Calculated properties

Calculations on Ca6SnSiO2 (space group P4/mmm) (-2.4% biaxial strain in the (110) plane) with DFT (r2SCAN) yield a strain energy of 12.68 meV/atom and a mean in-plane normal stress in the tension-positive convention of -3.938 GPa. Calculations on rhombohedral V2O3 (uniaxial [11-20] strain of +3%) with SevenNet-0 (machine-learned potential) yield a strain energy of 2.482 meV/atom and a uniaxial stress (+ tensile, − compressive) of 2.753 GPa. Calculations on gamma-InSe (space group R3m) (+2% uniaxial strain along [1-100], other dimensions held) with r2SCAN+D3(BJ) yield a strain energy of 2.478 meV/atom and a uniaxial stress (+ tensile, − compressive) of 1.377 GPa. Calculations on Ti5Pb (space group Cmmm) (-0.5% biaxial strain in the (001) plane) with EAM (force field) (remark: doubtful: it relaxed to a cell whose proportions differ from the given one's by over 8%) yield a strain energy of 0.233 meV/atom and a mean in-plane normal stress in the tension-positive convention of -0.369 GPa. Calculations on Ag2CuPO4 (space group P1, #1) (uniaxial [001] strain of -1.6%) with SevenNet-l3i5 (machine-learned potential) yield a strain energy of 0.491 meV/atom and a uniaxial stress (+ tensile, − compressive) of -0.751 GPa. Calculations on BaSb3 (space group P2_1/c, #14) (under biaxial strain of -3.6% in the (001) plane, other dimensions fixed) with DFT (r2SCAN) yield a strain energy of 19.99 meV/atom and a mean in-plane normal stress in the tension-positive convention of -2.567 GPa. Calculations on Mn5Ga (space group Cmmm, #65) ((001) biaxial strain, ε = -0.5%) with MACE-MPA-0 (machine-learned potential) (remark: doubtful: it relaxed to a cell whose proportions differ from the given one's by over 8%) yield a strain energy of 0.502 meV/atom and a mean in-plane normal stress in the tension-positive convention of -1.365 GPa. With rev-vdW-DF2, we obtain for 2H β-GaSe (uniaxial [11-20] strain of +2%, laterally clamped) a strain energy of 2.456 meV/atom and a uniaxial stress (+ tensile, − compressive) of 1.683 GPa.